First-principles data

the reaction CH2CCH(CH2)O* + O* → CH2CH(O)CCH* + OH* on Ir(100) was studied in RPBE//rev-vdW-DF2, where its activation barrier from the separately adsorbed reactants equals 0.89 eV.
Within rev-vdW-DF2, the band of the antisymmetric C-H stretch of CH3 bonded to In (4 modes per cell) at the reacting site after the step InMe3 → InMe2* + Me* on clean Ru(0001) (cell covering 1.0 square nanometres) (remark: not checked against measurements; the product may have lower forms) is found to have an infrared intensity (per cell, field normal to the surface) of 8.0 km/mol.
An In atom (with a share of the trapped electrons; neighbours O at 2.12, 2.18, 2.25 and 2.41 Å; nearest metal In at 2.84 Å; 1.97 Å from the defect) at an O vacancy with one H 2.5 Å away (charge -1; as H on metal; the missing O was bonded to 4 In; the metals nearest to the vacant site are In at 1.9 Å, In at 2.0 Å, In at 2.5 Å, In at 2.7 Å and Ga at 3.6 Å) in InGaZnO4 in a low-density amorphous state at 5.53 g/cm³ was studied in HSE06 ΔSCF on r²SCAN geometries (remark: not checked against measurements; a learned potential made the glass; metals trap two of the electrons, and in HSE06 such forms are almost never as stable as charge +1; includes a lasting rearrangement of the glass; without the cell's charged background, about 0.2 eV higher per unit of positive charge), where its core-level In 3d binding-energy shift (relative to its element's mean in the defect-free film) equals -0.34 eV.
Zr on Si's site next to interstitial Cu in α-quartz SiO2 (P3221) (charge 0, spin 1/2, about C1 symmetry, nucleus: O with 1 Si at 1.59 Å and 1 Zr at 1.99 Å, 2.69 Å from the atom with the most spin) was studied in r²SCAN on HSE06 geometries (remark: this charge is never the stable one), where its quadrupole coupling eQVzz/h of ¹⁷O equals -2.57 MHz and its net spin on the atom (in its Voronoi cell) equals 0.095 electrons.
an added Ni atom in a-SiOCN (11% H) (energetically preferred site of each cell, arithmetic mean over cells) was studied in DD-PBE0 on r²SCAN geometries (remark: not checked against measurements; the glass is a bond-switching model), where its transition level above valence band (+2/+1) equals 2.30 eV and its transition level above valence band (+1/0) equals 3.74 eV.
Hf-site W in o-HfO2 (#29) (charge +1, spin 1/2, about C1 symmetry, nucleus: Hf with 7 O at 2.03 to 2.30 Å, 3.93 Å from the atom with the most spin) was studied in HSE06 (remark: hardly checked against measurements for such a metal; the electron may be partly the host's own; the isotropic part lacks core polarization), where its isotropic ¹⁷⁷Hf hyperfine coupling a equals 5.62 MHz and its axial ¹⁷⁷Hf hyperfine coupling b (A∥ = a + 2b) equals 0.56 MHz.
Ordered Rh-for-Mo substitution (1 per 16 Mo sites) in Mo (#229) (charge-neutral Mo15Rh cell with Pm-3m symmetry, uniaxial tensile loading along [100], all other stress components relaxed to zero) was studied in r2SCAN, where its distance between the Mo-Mo neighbours that the load stretches most (at 0% tensile strain) equals 3.181 Å, its distance between the Mo-Mo neighbours that the load stretches most (at 1% tensile strain) equals 3.215 Å, its distance between the Mo-Mo neighbours that the load stretches most (at 2.5% tensile strain) equals 3.267 Å, its distance between the Mo-Mo neighbours that the load stretches most (at 5% tensile strain) equals 3.354 Å, its distance between the Mo-Mo neighbours that the load stretches most (at 7.5% tensile strain) equals 3.442 Å and its distance between the Mo-Mo neighbours that the load stretches most (at 10% tensile strain) equals 3.535 Å.
the gas-phase protolysis Ga(C2H5)F2 + HF → GaF3 + C2H6 was studied in ωB97M-V//ωB97X-D3(BJ), where its reaction enthalpy at 298 K equals -58.3 kJ/mol, its Gibbs energy of reaction at 100 °C and 1 bar equals -55.7 kJ/mol, its Gibbs energy of reaction at 200 °C and 1 bar equals -55.2 kJ/mol, its Gibbs energy of reaction at 300 °C and 1 bar equals -54.6 kJ/mol and its Gibbs energy of reaction at 400 °C and 1 bar equals -53.9 kJ/mol.